Ba4ZnNb3O12 [Im-3m, no. 229] | r²SCAN | shortest Nb–O bond length: 1.96 Å | shortest Zn–O bond length: 2.14 Å | shortest Ba–O bond length: 2.90 Å
CsKBeH4 [Cmcm, no. 63] | r²SCAN | CBM effective mass: 0.78 m0
WNi3Pt4 [I4/mmm, no. 139] | r²SCAN | electronic density of states N(EF) with SO coupling: 0.93 per eV per atom | cohesive energy including spin-orbit coupling: 5.40 eV atom⁻¹
Cs2MoO2S2 [P21/c] | r2SCAN+rVV10 | 44 component of the elastic stiffness tensor in Voigt notation: 11.0 GPa | 55 component of the elastic stiffness tensor in Voigt notation: 5.9 GPa | 66 component of the elastic stiffness tensor in Voigt notation: 7.5 GPa | 15 component of the elastic stiffness tensor in Voigt notation: -1.6 GPa | 25 component of the elastic stiffness tensor in Voigt notation: -1.4 GPa | 35 component of the elastic stiffness tensor in Voigt notation: -2.4 GPa